monoclinic Y4Sc2O9 [C2/m]; r2SCAN; energy of formation -3.84 eV per atom
monoclinic Mg3RuW4O16 [P2/c]; r2SCAN+U; energy of formation -2.36 eV per atom
LiSrAlN2 [P21/c]; r2SCAN; energy of formation -1.08 eV per atom
orthorhombic Be2GaGeSiN5 [C2221]; r2SCAN; energy of formation -0.96 eV per atom
triclinic PbSnO2F4 [P-1]; r2SCAN; energy of formation -1.98 eV per atom
PbCu2O4 [I41/a]; r2SCAN; energy of formation -0.83 eV per atom
orthorhombic AgZnGaTe3 [C2221]; r2SCAN+rVV10; energy of formation -0.37 eV per atom
LiSr2IrO6 [I4/m]; r2SCAN; energy of formation -2.02 eV per atom
orthorhombic ordered Sn0.75Ge0.25O2 [Cmmm]; r2SCAN; energy of formation -1.83 eV per atom
alpha-MgSO4; r2SCAN0; energy of formation -2.17 eV per atom [lab value: formation enthalpy = -1284.9 kJ/mol (298 K)]
Ca4Be3Au2N4 [Amm2]; r2SCAN; energy of formation -0.93 eV per atom
BS [C2/m]; rev-vdW-DF2; energy of formation -0.46 eV per atom